First-principles data

According to rev-vdW-DF2, Ge4SSe2Te (Pm) (+3.6% uniaxial strain along [100]) has a directional harmonic mean hole mass ⟨1/m_h*⟩⁻¹ of 0.798 m_e, a strain-induced change in total energy of 1.757 meV per atom and an axial stress under uniaxial loading (tensile positive) of 0.650 GPa. At the GFN1-xTB (tight binding) level, carbon (#227) (-1% biaxial strain in the (001) plane) shows a directional harmonic mean hole mass ⟨1/m_h*⟩⁻¹ of 0.417 m_e, a strain-induced change in total energy of 4.262 meV per atom and an average in-plane stress (σ_xx + σ_yy)/2 (tensile > 0) of -12.44 GPa. Experiment gives unstrained C (diamond, Fd-3m) a hole mass of 0.75 m_e (Hall effective mass). According to LAK, O8SiTi3 (#10) (-3.6% biaxial strain in the (001) plane) has a directional harmonic mean hole mass ⟨1/m_h*⟩⁻¹ of 5.545 m_e. According to AM05, HZO (#59) (remark: doubtful) has a directional harmonic mean hole mass ⟨1/m_h*⟩⁻¹ of 1.129 m_e. At the PBEsol level, CdHgS2 (Cm) (+1% uniaxial strain along [100]) (remark: doubtful: the gap is so narrow that the bands may be inverted) shows a directional harmonic mean hole mass ⟨1/m_h*⟩⁻¹ of 0.103 m_e. According to r²SCAN, marcasite ruthenium diphosphide (+2% uniaxial strain along [100]) has a directional harmonic mean hole mass ⟨1/m_h*⟩⁻¹ of 0.263 m_e, a strain-induced change in total energy of 6.183 meV per atom and an axial stress under uniaxial loading (tensile positive) of 6.868 GPa. According to r2SCAN+D3(BJ), In6Ga2Te3Se5 (Pm) has a directional harmonic mean hole mass ⟨1/m_h*⟩⁻¹ of 0.216 m_e. At the PBE level, W2MoO9 (Cmmm) (+1.5% uniaxial strain along [001]) (remark: doubtful) shows a directional harmonic mean hole mass ⟨1/m_h*⟩⁻¹ of 1.788 m_e. According to LAK, HfGeO4 (R-3m) has a directional harmonic mean hole mass ⟨1/m_h*⟩⁻¹ of 0.978 m_e. At the r2SCAN+rVV10 level, Ge2SeTe (#31) (+1.12% shear strain between [001] and [010]) shows a directional harmonic mean hole mass ⟨1/m_h*⟩⁻¹ of 0.203 m_e, a strain-induced change in total energy of 0.144 meV per atom and a stress in shear of 0.154 GPa. At the r²SCAN level, AsIn5P4 (#8) shows a directional harmonic mean hole mass ⟨1/m_h*⟩⁻¹ of 0.154 m_e. According to r²SCAN, O9SnSr3Ti2 (#123) (+4.5% biaxial strain in the (001) plane) (remark: doubtful) has a directional harmonic mean hole mass ⟨1/m_h*⟩⁻¹ of 1.286 m_e.